DFT results

crystal & space group & case & functional & remark & result \\
\hline
2H-MoSe$_2$ & #194 & Hf-on-Mo substitution & DD-RSH-CAM & spin-orbit coupling matters here, and is left out; less sure for a partly filled d or f shell; a lower state may be missing & charge-state transition level (0/-1) referenced to the VBM 0.29 eV; charge-state transition level (0/-1) under the CBM 1.09 eV \\
extra Ru atom in borophosphosilicate glass with 3 B and 2 P per 14 Si & - & average of the lowest-energy sites of the cells & DD-PBE0 on r2SCAN geometries & not checked against measurements; the glass is a bond-switching model & charge-state transition level (+3/+2) referenced to the VBM 1.02 eV; charge-state transition level (+2/+1) referenced to the VBM 4.22 eV; charge-state transition level (+1/0) referenced to the VBM 6.58 eV; charge-state transition level (0/-1) referenced to the VBM 7.02 eV \\
alpha-SnO & #129 & F-on-O substitution & HSE06 + a hydrogenic model with r2SCAN's band mass & an unsure finite-size correction; this method missed its lab check & charge-state transition level (+1/0) referenced to the VBM 0.33 eV; charge-state transition level (+1/0) under the CBM 0.01 eV \\
cubic ordered In$_{0.75}$Al$_{0.25}$As & #215 & Hf-on-In substitution, atomically ordered alloy & r2SCAN+rVV10 with HSE06 band edges + a hydrogenic model with r2SCAN's band mass & spin-orbit coupling matters here, and is left out; less sure for a partly filled d or f shell; this method missed its lab check & charge-state transition level (+1/0) referenced to the VBM 1.03 eV; charge-state transition level (+1/0) under the CBM 0.00 eV \\
cubic Y$_2$O$_3$ & #206 & B-on-O substitution & hybrid DFT (HSE06) & the host's gap may be too narrow & charge-state transition level (+4/+3) referenced to the VBM 2.94 eV; charge-state transition level (+4/+3) under the CBM 2.72 eV; charge-state transition level (+3/+2) referenced to the VBM 3.55 eV; charge-state transition level (+3/+2) under the CBM 2.10 eV; charge-state transition level (+2/0) referenced to the VBM 4.27 eV; charge-state transition level (+2/0) under the CBM 1.39 eV \\
Ru atom dissolved interstitially in amorphous Nb$_2$O$_5$ & - & average of the lowest-energy sites of the cells & r2SCAN+rVV10 on r2SCAN geometries & not checked against measurements; a learned potential made the glass; an electronic state is unsure & charge-state transition level (+3/+2) referenced to the VBM 1.76 eV \\
m-ZrO$_2$ & - & O vacancy defect, ground-state structure at each charge state q & DFT (r2SCAN) & its two charges lie on unlike sites or axes; not checked against measurements & charge-state transition level (+1/0) referenced to the VBM 3.33 eV; d(E$_T$ − E$_V$)/dp, +1/0 level 3 meV/GPa; rate of change with pressure of E$_C$ − E$_T$ for the (+1/0) level -3 meV/GPa \\
GaN & - & Ru-on-Ga substitution, total spin moment of 0 μB in the +1 charge state and 1 μB in the 0 charge state & hybrid DFT (HSE06) & - & charge-state transition level (+1/0) referenced to the VBM 2.42 eV; charge-state transition level (+1/0) under the CBM 0.79 eV \\
C_S in free-standing monolayer 1T-ZrS$_2$ & - & - & dielectric-dependent range-separated hybrid r2SCAN & one charge is never the lowest in HSE06 (negative U); a charge is only barely stable; such values missed their lab check & charge-state transition level (+2/+1) referenced to the VBM 1.20 eV; charge-state transition level (+2/+1) under the CBM 1.66 eV; ε(+2/+1) vs. vacuum -6.31 eV \\
tetragonal ordered Ge$_{0.25}$Si$_{0.75}$ & #115 & H-on-Ge substitution, atomically ordered alloy & hybrid DFT (HSE06) & may be too deep; this method missed its lab check & charge-state transition level (0/-1) referenced to the VBM 0.63 eV; charge-state transition level (0/-1) under the CBM 0.29 eV \\
monoclinic ordered In$_{0.125}$Al$_{0.875}$N & #8 & C-on-In substitution, atomically ordered alloy & G₀W₀@r2SCAN + r2SCAN relaxation energies & a charge may not be stable; the host's gap may be too narrow; not converged with the cell's size; not checked against measurements & charge-state transition level (0/-1) referenced to the VBM 4.17 eV \\
alpha-quartz SiO2 & P3221 & As on Si's site next to N on O's site, in its lowest form at each charge & DD-r2SCAN & not checked against measurements & charge-state transition level (+1/0) referenced to the VBM 3.39 eV; d(E$_T$ − E$_V$)/dp, +1/0 level 28 meV/GPa; rate of change with pressure of E$_C$ − E$_T$ for the (+1/0) level 101 meV/GPa \\
α-Al$_2$O$_3$ & #167 & Fe-on-Al substitution, total spin moment of 4 μB in the -1 charge state and 3 μB in the -2 charge state & hybrid DFT (HSE06) & - & charge-state transition level (-1/-2) referenced to the VBM 7.53 eV; charge-state transition level (-1/-2) under the CBM 0.58 eV \\
Cu atom dissolved interstitially in amorphous Si$_2$N$_2$O & - & average of the lowest-energy sites of the cells & r2SCAN+rVV10 on r2SCAN geometries & not checked against measurements; a learned potential made the glass; the guest binds to a flaw of the glass in some cells; inside a band & charge-state transition level (+2/+1) referenced to the VBM -0.61 eV \\
monoclinic InGaZnO$_4$ & #10 & Se-on-O substitution, ordered cation arrangement, at the O site with 2 Ga and 2 Zn nearest neighbours, mean distance 2.03 Å, net magnetization 1 μB in charge state +1 and 0 μB in charge state 0, metastable structure in charge state 0 & HISS & one charge is never the lowest (negative U); this method missed its lab check & charge-state transition level (+1/0) referenced to the VBM 1.64 eV; charge-state transition level (+1/0) under the CBM 2.40 eV \\
beta-Si$_3$N$_4$ & - & interstitial Ir, ground-state structure at each charge state q & DFT (r2SCAN) & not checked against measurements & charge-state transition level (0/-1) referenced to the VBM 2.55 eV; d(E$_T$ − E$_V$)/dp, 0/-1 level 2 meV/GPa; rate of change with pressure of E$_C$ − E$_T$ for the (0/-1) level 12 meV/GPa \\